Within r2SCAN on a learned potential's geometries, an extra O atom in amorphous W2C (mean over cells) (remark: a learned potential made the glass; too high, as those sites weren't relaxed in DFT) is found to have a median energy of its other sites above the most stable of 2.57 eV.